Crystal, Space group, Method, Conduction-band effective mass [mₑ]
KHCl2, I4/mcm, TM, 0.42